r2SCAN run on Cu_Si at the (211) twin boundary in C11b WSi2, solute swapped for a Si atom 2.5 Å from the plane of the boundary, one per 0.85 nm² of boundary area (remark: not checked against measurements) finished: segregation energy relative to a substitutional site in bulk WSi2 (negative = favorable segregation) = -0.15 eV